DFT results

## an N vacancy with added F near the interface of Si3N4 on the polar faces of GaN, 5.1 Å into the amorphous Si3N4 from interface 1, the Ga face, (0001), of GaN against Si3N4
HISS results
remark: one site in one model; shallow levels aren't counted; includes a wider rearrangement of the stack
most stable defect charge state with the Fermi energy at the valence-band maximum of GaN: 2 e
favored charge state under n-type-limit conditions, EF = EC of GaN: 0.00 e